DFT results

r²SCAN gives the (210) SrLaAlGeO$_{6}$ surface (F$\bar{4}$3m) a γ$_{surf}$ of 1.67 J/m2.
r²SCAN gives MgHfAgB$_{3}$ (P$\bar{3}$m1) a magnetization M of 0.00 μB/atom.